Computed values

K (Im-3m) | SCAN | DOS within ~0.2 eV of EF: 0.705 states/eV per atom | mean magnitude of the group velocity on the Fermi surface: 8.850 10⁵ m/s
PtNi₃GeSi₃ (Pm), +1.5% uniaxial strain parallel to [001] | PBE | DOS within ~0.2 eV of EF: 0.351 states/eV per atom | energy relative to the unstrained structure: 1.333 meV per atom | σ (uniaxial, tension positive): 1.907 GPa